At the PBE level, HfNbN2 (space group P-6m2, #187) shows a heat of formation of -1.40 eV/atom. At the r²SCAN+D3(BJ) level, Cs2AgInCl6 double perovskite (space group Fm-3m) (remark: doubtful: it includes the strain energy of another functional's geometry) shows a heat of formation of -1.74 eV/atom. At the PBE+D3(BJ) level, HfSSe (space group P3m1) shows a heat of formation of -1.52 eV/atom. According to LDA, Bi3Sb3SeS2Te6 (space group Cm) has a heat of formation of -0.29 eV/atom. At the PET-MAD-S 1.6 (machine-learned potential) level, Ca3Hg3As2P (space group P-6, #174) shows a heat of formation of -0.68 eV/atom. At the RPBE level, Ti2HfCN2 (space group I4/mmm) (remark: doubtful: it includes the strain energy of another functional's geometry) shows a heat of formation of -1.42 eV/atom. At the PBE+D3(BJ) level, 1T-NbSe2 (space group P-3m1, #164) shows a heat of formation of -0.83 eV/atom. According to BLYP, Ta2Nb3VN6 (space group P3) has a heat of formation of -1.28 eV/atom. According to SevenNet-0+D3(BJ) (machine-learned potential), Rb2PtI6 (space group Fm-3m) has a heat of formation of -1.12 eV/atom. According to PBE, half-Heusler TiNiSi has a heat of formation of -0.76 eV/atom. According to PET-OMat-S (machine-learned potential), Li3Al2 (space group R-3m, #166) has a heat of formation of -0.19 eV/atom. At the BLYP+D3 level, Mg3ZnSO3 (space group Amm2, #38) shows a heat of formation of -2.22 eV/atom. According to vdW-DF-cx, a 2D slab of SnO (space group Pbcm, #57) (layer number N = 1) has a heat of formation of -1.27 eV/atom. At the rev-vdW-DF2 level, Ge2BiSbTe5 (space group R3m, #160) shows a heat of formation of -0.12 eV/atom. At the MACE-MPA-0+D3(BJ) (machine-learned potential) level, CaMg7Si4 (space group P-43m, #215) shows a heat of formation of -0.15 eV/atom. At the PBEsol level, a 2D slab of Hf3ZrSn4Te16 (remark: doubtful: it includes the strain energy of another functional's geometry) shows a heat of formation of -0.37 eV/atom.